Simulation summary

crystal, symmetry, functional, total magnetic moment per atom [μB/atom]
Mn₂OCl₂, #70, r2SCAN+U, 0.0
Pa2OsIr, Amm2, r²SCAN, 0.0